Calculations on orthorhombic Ga2Ag5Sr [Immm, No. 71] with r2SCAN yield an ε2^inter(3 eV) of 4.5 and an ε2^inter(5 eV) of 5.2.

Calculations on orthorhombic Sc3SbTe2 [Immm, No. 71] with r²SCAN+rVV10 yield an ε2^inter(0.5 eV) of 14, an ε2^inter(0.75 eV) of 4.5, an ε2^inter(1 eV) of 3.2, an ε2^inter(1.25 eV) of 4.0, an ε2^inter(1.5 eV) of 5.1 and an ε2^inter(2 eV) of 6.3.